First-principles data

According to HSE06 hybrid DFT, Zr2CrWTa4C8 (P-1, No. 2) has a formation energy from the elements of -0.59 eV atom⁻¹.
According to SOGGA, a (001) slab of NiSe2 (I41/amd, No. 141) (d_slab = 9.7 Å) has a N(E) within ~0.2 eV of E_F of 0.553 states/eV per atom.
At the r2SCAN meta-GGA level, Pd4Ga3Ge (R3, No. 146) shows a N(E) within ~0.4 eV of E_F of 0.226 states/eV per atom.
According to r²SCAN+D3(BJ), an atomically thin sheet of NbWSSe3 (Pmn21, No. 31) (thickness of 2 layers) has a calculated band gap E_g of 0.00 eV.
According to r2SCAN meta-GGA, Bi_{Pb} in MgPbSn2Te4 (P2/m, No. 10) (substituted fraction x = 1/4) has an a-axis lattice constant of 7.737 Å, a unit cell dimension b of 4.471 Å, a c-axis length of 7.791 Å, a ⟨d⟩ from the doped site to its 6 NNs of 3.177 Å and a ΔV/V (per-atom volumes) of -0.218 %.
According to vdW-DF3-opt2, a sheet of Ge2ZrF8 (C2/m) (2 layers) (remark: doubtful) has a CBM effective mass of 3.45 mₑ.
At the PET-OMat-S+D3(BJ) (machine-learned potential) level, In5AsSb4 (Imm2, No. 44) shows a V/N of 33.7 Å³/atom.
At the HSE06 hybrid DFT level, Pd13Ag3 (Amm2) shows a N(E) within ~0.4 eV of E_F of 0.980 states/eV per atom.
At the r²SCAN+D4 level, a (010) slab of LuSeO3Cl (Pnma, No. 62) (d_slab = 10.2 Å) shows a surface energy per unit area of 0.57 J m⁻².
At the r2SCAN meta-GGA level, the (001) surface of Mg5Pd6Sn (P2/m) (6.6 Å film) shows a mean nearest-neighbour distance of 2.686 Å, a separation of the film's two opposite outermost atomic planes of 4.701 Å and a minimum interatomic distance of 2.607 Å.
At the HSE06 hybrid DFT level, a (001) slab of CaLaSe2 (I41/amd, No. 141) (d_slab = 14.8 Å) (remark: doubtful: the k-mesh, or the interpolation on it, may be too coarse) shows a N(E) within ~0.2 eV of E_F of 0.265 states/eV per atom.
At the DFT (PBEsol) level, Ca3SnPb2Hg3O6Cl6 (Cm) shows a compression modulus of 47 GPa.
At the HISS level, neutral V_{Br} (next to 3 Cs and 3 K) in CsK2Br3 (P-3m1, No. 164) (24 atoms/cell) shows a calculated widest band gap in the vicinity of the Fermi level of 4.766 eV, a calculated gap between the highest occupied and lowest unoccupied levels of 0.360 eV, a total magnetic moment per cell of 1 μB and a maximum site-projected spin moment of 0.028 μB.
At the r²SCAN+SOC level, neutral Se_{Te} (next to 3 Cd and 1 Pb) in PbCd3SeTe3 (Pmm2, No. 25) (supercell size: 32 atoms, reference: pure elements) (remark: doubtful: it includes the strain energy of another functional's geometry) shows an E_form of -0.35 eV.
At the TASK level, α-PbO2-type GeO2 (Pbcn) (remark: doubtful) shows a hole conductivity effective mass (directional harmonic mean) of 1.159 mₑ.
At the r²SCAN+D3(BJ)-ATM level, the (110) surface of CaLaYAg (P4mm) (7.7 Å film) shows a N(E) within ~0.2 eV of E_F of 1.121 states/eV per atom.